DFT results

RuPd4 (I4/m) / r2SCAN / plasma frequency 3.61 eV / rms Fermi velocity 2.57 ×10⁵ m/s / resistivity times mean free path 11.6 ×10⁻¹⁶ Ω m² / lowest plasma frequency 3.59 eV / highest plasma frequency 3.65 eV / resistivity times mean free path along best axis 10.6 ×10⁻¹⁶ Ω m²